First-principles data

formula, system, method, remark, "combined formation (lowest) and long-range migration energy, E_f + Eb, in the +1 charge state [eV]"
interstitial H in amorphous InGaZnO4 of low density (5.53 g/cm³), "mean over samples, Fermi level at the conduction band minimum, against ½H2", HSE06 (relaxed in HSE06), "a learned potential made the glass; the activation energy is too high, to judge by measurements", 0.38
a-In-Ga-Mg-O (In:Ga:Mg = 1:1:1) containing an H_i defect, "154-atom sample no. 5, Fermi level at the conduction band minimum, against ½H2", HISS, "a learned potential made the glass; the activation energy is too high, to judge by measurements on In-Ga-Zn oxides", 1.13